At the r²SCAN+rVV10 level, the reaction MoOF3* + H2 → MoHF3(OH)* on hydroxylated monoclinic ZrO2(-111), with 4.5 bridging OH per nm², carrying the product of O-H* + MoOF4 → O-MoOF3* + HF (1.33 nm² cell) shows a H–O separation at the saddle point for the bond that forms of 1.29 Å, a Mo–H separation at the saddle point for the bond that forms of 1.87 Å, a H-H separation in the transition state, bond broken in the reaction of 1.02 Å and a TS imaginary frequency (lower bound) of 1520 cm⁻¹.
According to r²SCAN+rVV10, the reaction Ru(cymene)(chd·H)* + H2 → RuH(cymene)(chd·H)* + H* (with that H on an atom that held the fragment) on β-Si3N4(0001) with 6.0 OH and 6.0 NH per nm², carrying the product of O-H* + Ru(cymene)(chd) → O-Ru(cymene)(chd·H)* (1.50 nm² cell) (remark: the slab has a lower form) has a H–O separation at the saddle point for the bond that forms of 1.83 Å, a Ru–H separation at the saddle point for the bond that forms of 2.18 Å, a H-H separation in the transition state, bond broken in the reaction of 0.78 Å and a TS imaginary frequency (lower bound) of 341 cm⁻¹.
At the r²SCAN+rVV10 level, the reaction Ru(EtCp)* + H2 → RuH(EtCp)* + H* (with that H on an atom that held the fragment) on amorphous WO3 with 4.1 OH per nm² (a model of tungsten's native oxide), carrying the product of O-H* + Ru(EtCp)(NC4H4) → O-Ru(EtCp)* + pyrrole (supercell area of 1.46 nm²) (remark: one patch of a glass that a learned potential made; the reference surface relaxed to a lower form) shows a H–O separation at the saddle point for the bond that forms of 1.08 Å, a Ru–H separation at the saddle point for the bond that forms of 1.69 Å, a H-H separation in the transition state, bond broken in the reaction of 1.30 Å, a TS imaginary frequency (lower bound) of 598 cm⁻¹ and a ZPE correction to ETS (reference: separated reactants) of 0.08 eV.